DFT results

When La2PbSnO6 (R-3, rhombohedral) (+2% isotropic strain within the (0001) plane) is calculated with GGA-PBEsol, the (0001) out-of-plane strain is -1.283 %.

When Ti3C2Si MAX phase (+3% isotropic strain within the (0001) plane) is calculated with GGA-PBE, the (0001) out-of-plane strain is -1.620 %.

We ran GGA-PBE on ZnSnO3 (R3c) (+2% biaxial strain in the (0001) plane) and found that its (0001) out-of-plane strain is -1.767 %.

When In4Te2SeS (P3m1) (-1.5% biaxial strain in the (0001) plane) is calculated with PBE+D3(BJ), the (0001) out-of-plane strain is 1.004 %.

We ran GGA-PBEsol on Ni2CuSn (R3m, rhombohedral) (-1% isotropic strain within the (0001) plane) and found that its (0001) out-of-plane strain is 0.850 %.

When ordered Cd0.5Hg0.5Te (P3m1, trigonal) (+1% isotropic strain within the (0001) plane) is calculated with GGA-PBEsol, the (0001) out-of-plane strain is -0.751 %.

When In6As5N (P31m) (+2.4% biaxial strain in the (0001) plane) is calculated with r²SCAN, the (0001) out-of-plane strain is -1.264 %.

We ran GGA-PBE on ordered AlP0.5As0.5 (R-3m, rhombohedral) (-1% isotropic strain within the (0001) plane) and found that its (0001) out-of-plane strain is 0.817 %.

When ScGe2SbTe5 (P3m1) (-3% biaxial strain in the (0001) plane) is calculated with rev-vdW-DF2, the (0001) out-of-plane strain is 2.399 %.

We ran GGA-PBEsol on Cu2ZnSnO4 (P-3m1, trigonal) (-1% isotropic strain within the (0001) plane) and found that its (0001) out-of-plane strain is 0.702 %.

We ran PBE+D3(BJ) on Hf2ZrS6 (R-3, rhombohedral) (+2.25% isotropic strain within the (0001) plane) and found that its (0001) out-of-plane strain is -0.934 %.

We ran GGA-PBEsol on ordered Sn0.25Si0.75C (P3m1, trigonal) (-3% isotropic strain within the (0001) plane) and found that its (0001) out-of-plane strain is 0.808 %.